Calculations on interstitial In in amorphous Cu₅₀Zr₅₀ (largest-void insertion with ionic relaxation, mean of the per-site values) with PBEsol on r²SCAN geometries (remark: not checked against measurements; a learned potential made the glass; some hops don't start from their lowest state; some hops end in hardly any well) yield an E_sol at the TS of the minimum-barrier hop (vs. bulk In) of 0.94 eV.
Calculations on interstitial Mo in amorphous Ta₅₀C₂₅N₂₅ (largest-void insertion with ionic relaxation, mean of the per-site values) with RPBE on r²SCAN geometries (remark: the same calculation in r2SCAN missed its lab check; a learned potential made the glass; an estimate, as the glass settled further at some sites; the glass settled further at some sites; single hops understate the barrier to diffusion) yield an E_sol at the TS of the minimum-barrier hop (vs. bulk Mo) of 2.57 eV.
Calculations on interstitial Si in amorphous Ru₈₀P₂₀ (largest-void insertion with ionic relaxation, mean of the per-site values) with PBEsol on r²SCAN geometries (remark: not checked against measurements; a learned potential made the glass; some hops end in hardly any well; other atoms move most in some hops) yield an E_sol at the TS of the minimum-barrier hop (vs. bulk Si) of 0.10 eV.
Calculations on an extra V atom in amorphous Ru50Ti50 (relaxed from the largest voids, mean over sites) with PBEsol on r²SCAN geometries (remark: not checked against measurements; a learned potential made the glass; other atoms move most in some hops) yield an E_sol at the TS of the minimum-barrier hop (vs. bulk V) of 1.26 eV.
With r2SCAN, we obtain for interstitial Ga in amorphous TiN (largest-void insertion with ionic relaxation, mean of the per-site values) (remark: this method missed its lab check; a learned potential made the glass; a lower path may be missing; other atoms move most in some hops; an estimate, as the glass settled further at some sites; the glass settled further at some sites; single hops understate the barrier to diffusion) an E_sol at the TS of the minimum-barrier hop (vs. bulk Ga) of 3.14 eV.
With RPBE on r²SCAN geometries, we obtain for interstitial Sn in amorphous TaN (largest-void insertion with ionic relaxation, mean of the per-site values) (remark: the same calculation in r2SCAN missed its lab check; a learned potential made the glass; the glass settled further at some sites; an estimate, as the glass settled further at some sites; single hops understate the barrier to diffusion) an E_sol at the TS of the minimum-barrier hop (vs. bulk Sn) of 4.41 eV.
Calculations on an extra Mg atom in amorphous Ta36Si14N50 (relaxed from the largest voids, mean over sites) with RPBE on r²SCAN geometries (remark: the same calculation in r2SCAN missed its lab check; a learned potential made the glass; some hops end in hardly any well; the glass settled further at some sites; an estimate, as the glass settled further at some sites; single hops understate the barrier to diffusion) yield an E_sol at the TS of the minimum-barrier hop (vs. bulk Mg) of 1.60 eV.
With RPBE on r²SCAN geometries, we obtain for interstitial V in amorphous TaC (largest-void insertion with ionic relaxation, mean of the per-site values) (remark: the same calculation in r2SCAN missed its lab check; a learned potential made the glass; an estimate, as the glass settled further at some sites; the glass settled further at some sites; single hops understate the barrier to diffusion) an E_sol at the TS of the minimum-barrier hop (vs. bulk V) of 0.51 eV.
Calculations on an extra Mg atom in amorphous Ru70Ta30 (relaxed from the largest voids, mean over sites) with RPBE on r²SCAN geometries (remark: not checked against measurements; a learned potential made the glass; other atoms move most in some hops; some hops don't start from their lowest state) yield an E_sol at the TS of the minimum-barrier hop (vs. bulk Mg) of 2.32 eV.
With RPBE on r²SCAN geometries, we obtain for interstitial Re in amorphous W₂N (largest-void insertion with ionic relaxation, mean of the per-site values) (remark: the same calculation in r2SCAN missed its lab check; a learned potential made the glass; an estimate, as the glass settled further at some sites; the glass settled further at some sites; single hops understate the barrier to diffusion) an E_sol at the TS of the minimum-barrier hop (vs. bulk Re) of 2.82 eV.
Calculations on interstitial Rh in amorphous Ta₄N₅ (largest-void insertion with ionic relaxation, mean of the per-site values) with RPBE on r²SCAN geometries (remark: the same calculation in r2SCAN missed its lab check; a learned potential made the glass; an estimate, as the glass settled further at some sites; the glass settled further at some sites; single hops understate the barrier to diffusion) yield an E_sol at the TS of the minimum-barrier hop (vs. bulk Rh) of 1.62 eV.